First-principles data

Compound; System; Theory; Remark; Stable charge state with the Fermi level at the VBM of monolayer MoS2 [e]; Most stable charge state for E_F at the CBM of single-layer MoS2 [e]
interstitial H near the interface of amorphous Al2O3 on monolayer MoS2; 0.4 Å into the monolayer MoS2 from interface 2, bonded to 1 S at charge +1, bonded to 1 S at charge -1; HSE06+D3(BJ); "one site in one model; shallow levels aren't counted"; 1; -1